## Cd3In2GaP3Se3 (space group Cm), +1.6% biaxial strain in the (010) plane, other dimensions held
DD-r2SCANH results
calculated band gap: 1.39 eV

## N2 Sn1 Y2 (space group I4/mmm)
r2SCAN results
calculated band gap: 0.00 eV

## Cd2 Hg3 S3 Se2 (space group Imm2)
r2SCAN+rVV10 results
calculated band gap: 0.20 eV

## Se4 Sn2 Te2 Ti1 (space group C2/m), under 3 GPa pressure
HSE06+D3(BJ) results
calculated band gap: 0.00 eV